Calculated properties

| formula | space group | case | theory | remark | result |
|---|---|---|---|---|---|
| Si$_{2}$Ti | Fddd | Ir diffusion via vacancies, substituting for Ti, as a complex with a vacant Ti site, axes ordered a < b < c | RPBE on r2SCAN geometries | not checked against measurements | E$_{b}$(solute–vacancy), with E$_{b}$ > 0 for attraction 0.44 eV |
| α-quartz GeO$_{2}$ | - | Al–F defect pair (Al$_{\mathrm{Ge}}$–F$_{\mathrm{O}}$), charge state +1, total spin 1/2, approximate point group C1 | r2SCAN on HSE06 geometries | HSE06, which gave the structure, may spread the hole too far | integrated spin density summed over all Al sites -0.01 electrons; integrated spin density summed over all F sites 0.00 electrons; integrated spin density summed over all Ge sites -0.02 electrons; integrated spin density summed over all O sites 1.03 electrons |
| a-In–Ga–Zn–O with cation ratio In:Ga:Zn = 1:3:2 | - | O atom (bonded to 1 In, 1 Ga and 1 Zn; 2.74 Å from the defect) (the lower in coupling of 2 such) at an O vacancy (charge +2; the missing O was bonded to 2 Ga and 1 Zn; nearest metals Ga at 2.0 Å, Zn at 2.2 Å, Ga at 2.2 Å, Ga at 2.9 Å and Ga at 2.9 Å) | LAK on r2SCAN geometries | such values missed their lab check; a learned potential made the glass | ¹⁷O quadrupolar coupling constant C_Q 5.16 MHz |
| thermal atomic layer deposition of W on W(110) from WBr₅ and O₂, with WBr₅ dosed first | - | doses: 10 Pa for 2 s then 100 Pa for 10 s, with 5 s purges | a mean-field microkinetic model on r2SCAN+rVV10//rev-vdW-DF2 (worse than guessing on published processes) | this model missed its lab check; saturation is unsure, as dense layers rebuild the surface; no growth of W, with solid W17O47 favoured; that may be false, as this functional puts deposition too far uphill | net growth per cycle (GPC) of W at 200 °C 0.00 atoms/nm²; net growth per cycle (GPC) of W at 300 °C 0.00 atoms/nm²; net growth per cycle (GPC) of W at 400 °C 0.00 atoms/nm² |